BEEF-vdW run on Hf2CS MAX phase (#194), -1% biaxial strain in the (0001) plane finished: volume = 14.8 Å³/atom
r2SCAN+D3(BJ) run on Mo3S4Se2 (#8) finished: calculated band gap = 0.96 eV
PET-OMat-S (machine-learned potential) run on CaRhFeAsP (Imm2) finished: lowest optical phonon at the zone centre (negative if imaginary) = 130.3 cm⁻¹
PET-OMAD-S (machine-learned potential) run on BiScTe (#129) finished: elastic constant C44 = 19.57 GPa, Poisson's ratio (Hill average) = 0.299, longitudinal speed of sound in a polycrystal = 3.559 km/s, transverse speed of sound in a polycrystal = 1.905 km/s, elastic Debye temperature = 212.8 K